Computed values

| Compound | Case | Method | Remark | E_bind of F (isolated-atom reference, positive = stable against loss of the atom), E_F at the amorphous InGaZnO4 VBM [eV] | Energy released on binding a free F atom, with the Fermi level at mid-gap of amorphous InGaZnO4 [eV] |
|---|---|---|---|---|---|
| defect complex of an oxygen vacancy and an added fluorine atom near the a-SiO2/a-InGaZnO4 heterointerface (model 2) | 3.4 Å into the amorphous InGaZnO4 from interface 2 | DFT-HSE06 | one site in one model; includes a wider rearrangement of the stack; a lower structure may be missing; not checked against measurements | 3.32 | 4.63 |